Calculated properties

a dielectric-dependent hybrid + SOC run on β-AlIn0.5Ga0.5O3/β-Al0.75In0.5Ga0.75O3 heterojunction (substrate: β-Ga2O3(−201)) finished: ΔE_c (β-Al0.75In0.5Ga0.75O3 relative to β-AlIn0.5Ga0.5O3) = -0.0919 eV, calculated band gap of β-AlIn0.5Ga0.5O3 = 5.13 eV, calculated band gap of β-Al0.75In0.5Ga0.75O3 = 4.97 eV
HSE06 + SOC run on InGaP (50% In)/In0.375Al0.625As0.6875P0.3125 heterojunction (substrate: GaAs(001)) finished: ΔE_c (In0.375Al0.625As0.6875P0.3125 relative to In0.5Ga0.5P) = 0.0271 eV, ΔE_v (In0.5Ga0.5P relative to In0.375Al0.625As0.6875P0.3125) = -0.117 eV, calculated band gap of In0.5Ga0.5P = 1.94 eV, calculated band gap of In0.375Al0.625As0.6875P0.3125 = 1.85 eV
HSE06 + SOC run on InGaAs (93.75% In)/InGaP (87.5% In) heterojunction (substrate: InP(001)) finished: ΔE_c (In0.875Ga0.125P relative to In0.9375Ga0.0625As) = 0.478 eV, ΔE_v (In0.9375Ga0.0625As relative to In0.875Ga0.125P) = 0.521 eV, calculated band gap of In0.9375Ga0.0625As = 0.346 eV, calculated band gap of In0.875Ga0.125P = 1.35 eV
HSE06 + SOC run on InAs/AlSb heterojunction (substrate: In0.9Ga0.1As(110)) finished: ΔE_c (AlSb relative to InAs) = 1.18 eV, ΔE_v (InAs relative to AlSb) = -0.295 eV, calculated band gap of InAs = 0.328 eV, calculated band gap of AlSb = 1.21 eV [observed: the interface of AlSb with InAs: conduction band offset = 1.36 eV (AlSb's edge is the higher, 298 K), valence band offset = 0.18 eV (in size, film, strained InAs grown on AlSb, X-ray photoemission spectroscopy)]
HSE06 + SOC run on InGaSb (25% In)/In0.0625Ga0.9375As0.25Sb0.75 heterojunction (substrate: In0.125Al0.875Sb(001)) finished: ΔE_c (In0.0625Ga0.9375As0.25Sb0.75 relative to In0.25Ga0.75Sb) = -0.205 eV, ΔE_v (In0.25Ga0.75Sb relative to In0.0625Ga0.9375As0.25Sb0.75) = -0.0137 eV, calculated band gap of In0.25Ga0.75Sb = 0.323 eV, calculated band gap of In0.0625Ga0.9375As0.25Sb0.75 = 0.104 eV
HSE06 + SOC run on ZnCdSe (37.5% Zn)/Cd0.6875Mg0.3125S0.875Te0.125 heterojunction (substrate: InP(001)) finished: ΔE_c (Cd0.6875Mg0.3125S0.875Te0.125 relative to Zn0.375Cd0.625Se) = 0.216 eV, ΔE_v (Zn0.375Cd0.625Se relative to Cd0.6875Mg0.3125S0.875Te0.125) = 0.301 eV, calculated band gap of Zn0.375Cd0.625Se = 1.62 eV, calculated band gap of Cd0.6875Mg0.3125S0.875Te0.125 = 2.14 eV
HSE06 + SOC run on AlAsSb (12.5% Sb)/AlAs heterojunction (substrate: GaAs0.875Sb0.125(001)) finished: ΔE_c (AlAs relative to AlAs0.875Sb0.125) = -0.0178 eV, ΔE_v (AlAs0.875Sb0.125 relative to AlAs) = 0.232 eV, calculated band gap of AlAs0.875Sb0.125 = 1.71 eV, calculated band gap of AlAs = 1.93 eV
HSE06 + SOC run on InGaN (12.5% In)/AlGaN (31.25% Al) heterojunction (substrate: GaN(0001)) finished: ΔE_c (Al0.3125Ga0.6875N relative to In0.125Ga0.875N) = 0.679 eV, calculated band gap of In0.125Ga0.875N = 2.75 eV, calculated band gap of Al0.3125Ga0.6875N = 3.80 eV
HSE06 + SOC run on AlP/ZnS heterojunction (substrate: AlP(110)) (remark: this method failed a lab check: barrier for electrons) finished: ΔE_c (ZnS relative to AlP) = 0.320 eV
a dielectric-dependent hybrid + SOC run on β-Al0.5In0.25Ga1.25O3/β-(Al0.25Ga0.75)2O3 heterojunction (substrate: β-Ga2O3(010)) finished: ΔE_c (β-(Al0.25Ga0.75)2O3 relative to β-Al0.5In0.25Ga1.25O3) = 0.234 eV, calculated band gap of β-Al0.5In0.25Ga1.25O3 = 5.17 eV, calculated band gap of β-(Al0.25Ga0.75)2O3 = 5.44 eV
HSE06 + SOC run on InGaP (75% In)/InAlAs (62.5% In) heterojunction (substrate: InP(001)) finished: ΔE_c (In0.625Al0.375As relative to In0.75Ga0.25P) = 0.00500 eV, ΔE_v (In0.75Ga0.25P relative to In0.625Al0.375As) = -0.194 eV, calculated band gap of In0.75Ga0.25P = 1.34 eV, calculated band gap of In0.625Al0.375As = 1.15 eV
HSE06 + SOC run on Zn0.1875Cd0.8125S0.625Se0.375/Hg0.3125Zn0.6875S0.6875Se0.3125 heterojunction (substrate: GaAs(110)) finished: ΔE_c (Hg0.3125Zn0.6875S0.6875Se0.3125 relative to Zn0.1875Cd0.8125S0.625Se0.375) = -0.0674 eV, ΔE_v (Zn0.1875Cd0.8125S0.625Se0.375 relative to Hg0.3125Zn0.6875S0.6875Se0.3125) = 0.00187 eV, calculated band gap of Zn0.1875Cd0.8125S0.625Se0.375 = 1.83 eV, calculated band gap of Hg0.3125Zn0.6875S0.6875Se0.3125 = 1.77 eV
HSE06 + SOC run on In0.75Ga0.25As0.5P0.5/In0.75Al0.25As0.375P0.625 heterojunction (substrate: InP(001)) finished: ΔE_c (In0.75Al0.25As0.375P0.625 relative to In0.75Ga0.25As0.5P0.5) = 0.334 eV, ΔE_v (In0.75Ga0.25As0.5P0.5 relative to In0.75Al0.25As0.375P0.625) = 0.149 eV, calculated band gap of In0.75Ga0.25As0.5P0.5 = 0.960 eV, calculated band gap of In0.75Al0.25As0.375P0.625 = 1.44 eV
HSE06 + SOC run on In0.625Al0.25Ga0.125As0.3125P0.6875/AlGaAs (6.25% Al) heterojunction (substrate: Al0.25Ga0.75As(001)) finished: ΔE_c (Al0.0625Ga0.9375As relative to In0.625Al0.25Ga0.125As0.3125P0.6875) = -0.0533 eV, ΔE_v (In0.625Al0.25Ga0.125As0.3125P0.6875 relative to Al0.0625Ga0.9375As) = -0.291 eV, calculated band gap of In0.625Al0.25Ga0.125As0.3125P0.6875 = 1.71 eV, calculated band gap of Al0.0625Ga0.9375As = 1.37 eV
HSE06 + SOC run on InGaAs (12.5% In)/In0.375Al0.625As0.4375P0.5625 heterojunction (substrate: GaAs(001)) finished: ΔE_c (In0.375Al0.625As0.4375P0.5625 relative to In0.125Ga0.875As) = 0.324 eV, ΔE_v (In0.125Ga0.875As relative to In0.375Al0.625As0.4375P0.5625) = 0.586 eV, calculated band gap of In0.125Ga0.875As = 1.09 eV, calculated band gap of In0.375Al0.625As0.4375P0.5625 = 2.00 eV
HSE06 + SOC run on SiGe (18.75% Ge)/Ge heterojunction (substrate: Si0.25Ge0.75(001)) finished: ΔE_c (Ge relative to Si0.8125Ge0.1875) = 0.581 eV, ΔE_v (Si0.8125Ge0.1875 relative to Ge) = -0.562 eV, calculated band gap of Si0.8125Ge0.1875 = 0.684 eV, calculated band gap of Ge = 0.704 eV
HSE06 + SOC run on InAs/Zn0.5Cd0.5Se0.5625Te0.4375 heterojunction (substrate: InAs(110)) (remark: this method failed a lab check: barrier for electrons) finished: ΔE_c (Zn0.5Cd0.5Se0.5625Te0.4375 relative to InAs) = 0.690 eV
HSE06 + SOC run on In0.5Ga0.5P/In0.3125Al0.3125Ga0.375P on GaAs(001) finished: ΔE_c (In0.3125Al0.3125Ga0.375P relative to In0.5Ga0.5P) = 0.000830 eV, ΔE_v (In0.5Ga0.5P relative to In0.3125Al0.3125Ga0.375P) = 0.104 eV, calculated band gap of In0.5Ga0.5P = 1.94 eV, calculated band gap of In0.3125Al0.3125Ga0.375P = 2.04 eV
a dielectric-dependent hybrid + SOC run on β-Al0.25In0.25Ga1.5O3/β-(Al0.25Ga0.75)2O3 heterojunction (substrate: β-Ga2O3(001)) finished: ΔE_c (β-(Al0.25Ga0.75)2O3 relative to β-Al0.25In0.25Ga1.5O3) = 0.346 eV, calculated band gap of β-Al0.25In0.25Ga1.5O3 = 5.04 eV, calculated band gap of β-(Al0.25Ga0.75)2O3 = 5.39 eV
HSE06 + SOC run on InAsSb (6.25% Sb)/InAlSb (12.5% In) heterojunction (substrate: In0.125Al0.875Sb(110)) (remark: a layer has next to no gap) finished: ΔE_c (In0.125Al0.875Sb relative to InAs0.9375Sb0.0625) = 1.60 eV, ΔE_v (InAs0.9375Sb0.0625 relative to In0.125Al0.875Sb) = -0.123 eV, calculated band gap of InAs0.9375Sb0.0625 = 0.0137 eV, calculated band gap of In0.125Al0.875Sb = 1.49 eV
HSE06 + SOC run on MgS0.875Te0.125/Zn0.0625Cd0.9375S on GaAs(001) finished: ΔE_c (Zn0.0625Cd0.9375S relative to MgS0.875Te0.125) = -1.36 eV, ΔE_v (MgS0.875Te0.125 relative to Zn0.0625Cd0.9375S) = 0.0563 eV, calculated band gap of MgS0.875Te0.125 = 3.40 eV, calculated band gap of Zn0.0625Cd0.9375S = 2.10 eV
HSE06 + SOC run on SiGe (71.875% Ge)/Ge heterojunction (substrate: Si(001)) finished: ΔE_c (Ge relative to Si0.28125Ge0.71875) = 0.133 eV, ΔE_v (Si0.28125Ge0.71875 relative to Ge) = -0.309 eV, calculated band gap of Si0.28125Ge0.71875 = 0.630 eV, calculated band gap of Ge = 0.455 eV
HSE06 + SOC run on In0.5Al0.1875Ga0.3125As0.125P0.875/Al0.8125Ga0.1875P0.75Sb0.25 heterojunction (substrate: GaAs(001)) finished: ΔE_c (Al0.8125Ga0.1875P0.75Sb0.25 relative to In0.5Al0.1875Ga0.3125As0.125P0.875) = -0.254 eV, ΔE_v (In0.5Al0.1875Ga0.3125As0.125P0.875 relative to Al0.8125Ga0.1875P0.75Sb0.25) = -0.226 eV, calculated band gap of In0.5Al0.1875Ga0.3125As0.125P0.875 = 2.01 eV, calculated band gap of Al0.8125Ga0.1875P0.75Sb0.25 = 1.53 eV
HSE06 + SOC run on In0.1875Al0.0625Ga0.75As/Al0.375Ga0.625As0.75Sb0.25 heterojunction (substrate: GaAs(001)) finished: ΔE_c (Al0.375Ga0.625As0.75Sb0.25 relative to In0.1875Al0.0625Ga0.75As) = 0.472 eV, ΔE_v (In0.1875Al0.0625Ga0.75As relative to Al0.375Ga0.625As0.75Sb0.25) = -0.181 eV, calculated band gap of In0.1875Al0.0625Ga0.75As = 1.12 eV, calculated band gap of Al0.375Ga0.625As0.75Sb0.25 = 1.41 eV
HSE06 + SOC run on InGaAs (62.5% In)/In0.125Al0.375Ga0.5As0.625Sb0.375 heterojunction (substrate: In0.375Al0.625As(001)) finished: ΔE_c (In0.125Al0.375Ga0.5As0.625Sb0.375 relative to In0.625Ga0.375As) = 0.772 eV, ΔE_v (In0.625Ga0.375As relative to In0.125Al0.375Ga0.5As0.625Sb0.375) = -0.124 eV, calculated band gap of In0.625Ga0.375As = 0.557 eV, calculated band gap of In0.125Al0.375Ga0.5As0.625Sb0.375 = 1.20 eV
HSE06 + SOC run on GaSb/In0.5625Al0.4375As0.3125Sb0.6875 on GaSb(001) finished: ΔE_c (In0.5625Al0.4375As0.3125Sb0.6875 relative to GaSb) = -0.0462 eV, ΔE_v (GaSb relative to In0.5625Al0.4375As0.3125Sb0.6875) = 0.240 eV, calculated band gap of GaSb = 0.589 eV, calculated band gap of In0.5625Al0.4375As0.3125Sb0.6875 = 0.783 eV
HSE06 + SOC run on AlAsP (87.5% P)/In0.3125Al0.6875As0.8125P0.1875 heterojunction (substrate: GaAs(001)) finished: ΔE_c (In0.3125Al0.6875As0.8125P0.1875 relative to AlAs0.125P0.875) = 0.445 eV, ΔE_v (AlAs0.125P0.875 relative to In0.3125Al0.6875As0.8125P0.1875) = -0.493 eV, calculated band gap of AlAs0.125P0.875 = 1.86 eV, calculated band gap of In0.3125Al0.6875As0.8125P0.1875 = 1.82 eV
HSE06 + SOC run on GaAsSb (50% Sb)/In0.0625Al0.9375As0.5625Sb0.4375 heterojunction (substrate: InP(001)) finished: ΔE_c (In0.0625Al0.9375As0.5625Sb0.4375 relative to GaAs0.5Sb0.5) = 0.379 eV, ΔE_v (GaAs0.5Sb0.5 relative to In0.0625Al0.9375As0.5625Sb0.4375) = 0.413 eV, calculated band gap of GaAs0.5Sb0.5 = 0.741 eV, calculated band gap of In0.0625Al0.9375As0.5625Sb0.4375 = 1.53 eV
HSE06 + SOC run on In0.75Ga0.25As0.4375P0.5625/In0.75Al0.25As0.5P0.5 heterojunction (substrate: In0.75Al0.25As(001)) finished: ΔE_c (In0.75Al0.25As0.5P0.5 relative to In0.75Ga0.25As0.4375P0.5625) = 0.264 eV, ΔE_v (In0.75Ga0.25As0.4375P0.5625 relative to In0.75Al0.25As0.5P0.5) = 0.127 eV, calculated band gap of In0.75Ga0.25As0.4375P0.5625 = 0.819 eV, calculated band gap of In0.75Al0.25As0.5P0.5 = 1.21 eV
HSE06 + SOC run on AlGaAs (81.25% Al)/Al0.1875Ga0.8125As0.625P0.375 heterojunction (substrate: GaAs(001)) finished: ΔE_c (Al0.1875Ga0.8125As0.625P0.375 relative to Al0.8125Ga0.1875As) = 0.104 eV, ΔE_v (Al0.8125Ga0.1875As relative to Al0.1875Ga0.8125As0.625P0.375) = -0.251 eV, calculated band gap of Al0.8125Ga0.1875As = 1.97 eV, calculated band gap of Al0.1875Ga0.8125As0.625P0.375 = 1.82 eV
HSE06 + SOC run on GaN/AlGaN (12.5% Al) heterojunction (substrate: Al0.5Ga0.5N(10−10)) finished: ΔE_c (Al0.125Ga0.875N relative to GaN) = 0.127 eV, calculated band gap of GaN = 3.38 eV, calculated band gap of Al0.125Ga0.875N = 3.62 eV
HSE06 + SOC run on In0.125Al0.875Sb/AlAs0.5Sb0.5 on GaSb(001) finished: ΔE_c (AlAs0.5Sb0.5 relative to In0.125Al0.875Sb) = -0.324 eV, ΔE_v (In0.125Al0.875Sb relative to AlAs0.5Sb0.5) = 0.292 eV, calculated band gap of In0.125Al0.875Sb = 1.35 eV, calculated band gap of AlAs0.5Sb0.5 = 1.32 eV